{"formula": "Cs2Rb2Cl3Br", "sg": "Pmm2, orthorhombic", "case": "point defect Cl_Br (q = 0), biaxial ε∥ = +0.8% on (100) ≡ {110}_tet, 32 atoms/cell, μi from the pure elements", "xc": "DFT (PBE)", "formation energy [eV]": -0.29}
{"formula": "InP", "case": "(110)-oriented slab, ~8 Å thick, outermost P replaced by As", "xc": "DFT (PBEsol)", "mean nearest-neighbor separation [Å]": 2.540, "vertical distance between the top and bottom atoms [Å]": 7.019, "substituent–host NN distance in the slab [Å]": 2.591}